Computed values

Calculations on the first intermediate in the aqueous cleavage of the Ti-N bond of Ti(OH)3-NHTi(OH)3 (a cluster model of the oxidised surface of a nitride of Ti) by HO2⁻ (keeping its O-O bond) (3 further explicit waters, etchant at 1 mol/L, a path on which the metal first binds the new group; at this point: with the bond whole and a new group other than water on the metal) with ωB97M-V/SMD//B3LYP-D4 yield a Wiberg bond order between the central Ti and the leaving N of 0.50.